HSE06 run on CsKAg2TiTe4 (Pma2) (remark: doubtful: it includes the strain energy of another functional's geometry) finished: alloy formation enthalpy from the P42/mcm parent compounds Cs2Ag2TiTe4 and K2Ag2TiTe4 = 2.757 meV per atom
HSE06 run on CsK3Ag4Ti2Te8 (Amm2, orthorhombic) (remark: doubtful: it includes the strain energy of another functional's geometry) finished: alloy formation enthalpy from the P42/mcm parent compounds Cs2Ag2TiTe4 and K2Ag2TiTe4 = 1.747 meV per atom